DFT results

1. Mg<sub>5</sub>Ag<sub>2</sub> [Ibam, orthorhombic]: DFT (r2SCAN) volume 20.2 Å³/atom
2. ZnSn<sub>2</sub>As<sub>3</sub> [Cc, monoclinic]: hybrid DFT (HSE06) theoretical band gap with spin-orbit coupling 0.00 eV
3. RbCeNbO<sub>5</sub> [C2/c, monoclinic]: r²SCAN shifted to the HSE06 gap onset of direct absorption at 1 per μm 4.53 eV, theoretical onset above band gap 0.58 eV, onset of direct absorption at 10 per μm 4.74 eV, direct absorption at 589 nm 0.00 per μm, efficiency of an ideal solar cell 0.5 μm thick by direct absorption 0.0 %
4. CeB12H12 [P31c]: DFT (r2SCAN) theoretical band gap 0.16 eV
5. Sr<sub>3</sub>AgGa<sub>2</sub> [Cmmm, orthorhombic]: DFT (r2SCAN) interband ε2 (3 eV) 6.4, interband ε2 (5 eV) 4.2
6. Sr<sub>4</sub>MnRe<sub>2</sub>O<sub>12</sub> [R-3m, rhombohedral]: hybrid DFT (HSE06) theoretical least direct gap 1.54 eV, theoretical band gap with spin-orbit coupling 1.48 eV
7. Pr2GeBrCl [P3m1]: r²SCAN+rVV10 (remark: 4f levels left out) energy above hull 7 meV/atom, density 5.12 g/cm³
8. ThZnPN [R-3m, rhombohedral]: DFT (r2SCAN) field gradient Vzz (Th) 14.5 ×10²¹ V/m², field gradient's asymmetry (Th) 0.00, quadrupole coupling size (Th) 1093 MHz, highest NQR line (Th) 328 MHz, field gradient Vzz (Zn) 2.49 ×10²¹ V/m², field gradient's asymmetry (Zn) 0.00